Calculated properties

## interstitial O at the asymmetric 52.2° grain boundary (3 -4 0)/(2 -11 10) (Σ75) in fcc Cu, site ranked 69 of 96 from the most stable by a learned potential, 1.04 solute atoms per nm²
LAK + Landauer transport results
remark: the same calculation in r2SCAN missed its lab check on pure metals' clean boundaries; it moved off that site as it relaxed
additional specific resistance due to the solute: 0.145 fΩ m²
specific resistance: 0.347 fΩ m²
average reflection probability R: 28.8 %
Landauer–Büttiker conductance per unit area: 0.8302 ×10¹⁵ S/m²

## aqueous reaction Si(OH)-NH + H2O (Si–N cleavage, assisted by H₃PO₄) at a corner of the Si3N4 model cage Si₄(NH)₆ with H termination of the other corners, microsolvated by 3 extra waters, 1 mol/L etchant, associative route
r²SCAN-D4/SMD//B3LYP-D4 results
remark: this method missed its lab check; the vibrations don't confirm a saddle
free energy of TS5 (Si-O bond breaking) at 25 °C with respect to the separated reactants: -7.4 kJ mol⁻¹